Calculated properties

Q: What does DFT-PBEsol give for the (301) surface of TbIrSi (Pnma)?
A: The specific surface energy is 1.74 J m-2.

Task: estimate the DFT-r2SCAN result for the (10-10) face of HfNi6Si4 (P-6m2) (no spin).
Answer: specific surface energy 2.06 J m-2

Task: estimate the DFT-r2SCAN result for the (11-20) face of CuNbO3 (R3c).
Answer: specific surface energy 1.03 J m-2

Q: What does DFT-r2SCAN give for the (103) face of MoIr5Pt3 (Imm2)?
A: The specific surface energy is 2.34 J m-2.

Q: What does r2SCAN+rVV10 give for the (102) face of Hg2GeTe4 (I-4)?
A: The specific surface energy is 0.43 J m-2.

Q: What does DFT-r2SCAN give for the (101) face of ErPd3Ge2 (C2/m)?
A: The specific surface energy is 1.34 J m-2.

Q: What does DFT-r2SCAN give for the (010) face of Sc2ZrN (Immm)?
A: The specific surface energy is 1.40 J m-2.

Q: What does DFT-r2SCAN give for the (001) surface of SmRh2Ge2 (I4/mmm) (another cut)?
A: The specific surface energy is 1.33 J m-2.